Simulation summary

Formula  Space group  Functional  Remark  Theoretical E_CBM − E_VBM over the mesh k-points only (may exceed the true Eg, taken as 0 if below 0.1 eV) [eV]
Ca4V3RuO12  I4/mmm  PBE+U  -  0.00
HoNi4Ge12 (holmium nickel germanide)  Im-3  PBE  4f levels left out  0.00
intermetallic Dy3Ni6Al2  Im-3m  PBE  4f levels left out  0.00
Sr5Ni2Cr3O14  C2/m  r2SCAN  -  0.15
intermetallic ErNi4Sn6  I-42m  PBE  4f levels left out  0.00
SrCr3O6 (strontium chromium oxide)  C2/m  r2SCAN  -  0.00
intermetallic Er2EuMn9  R-3m  PBE+U  4f levels left out  0.00
Li4Ni3AlO8 (lithium nickel aluminum oxide)  R-3m  r2SCAN  -  0.00
BaLu2MnF10 (barium lutetium manganese fluoride)  I4/mmm  PBE+U  -  5.52
intermetallic Sc6Co6NiAl16  Fm-3m  PBE  -  0.00
CsDyMnSe3  Cmcm  PBE  4f levels left out  1.10
V7Cr2Ni6  P2/m  PBE  -  0.00
CuNiAsO4  P21/c  PBE+U  -  0.67
Er3Fe13C2 (erbium iron carbide)  P6/mmm  PBE  4f levels left out  0.00
Mo4Mn6Fe7C5 (molybdenum manganese iron carbide)  Cm  PBE  -  0.00
SrCrGeO5  C2/c  r2SCAN  -  0.16
intermetallic LuMn2NiGa2  P-62m  PBE  -  0.00
CrBa2SO6  I4/mmm  r2SCAN  -  0.57
LiMgCrF6 (lithium magnesium chromium fluoride)  P321  PBE+U  -  4.19
NaLaVO4  P4/nmm  r2SCAN  -  0.70
W6Ni16Si7 (tungsten nickel silicide)  Fm-3m  PBE  -  0.00
CsK2CrO3 (cesium potassium chromium oxide)  Cmcm  r2SCAN  -  0.86
Na2MnFeO3 (sodium manganese iron oxide)  P212121  r2SCAN  -  0.00
Pr2Ni2O5 (praseodymium nickel oxide)  Pbam  PBE+U  4f levels left out  2.22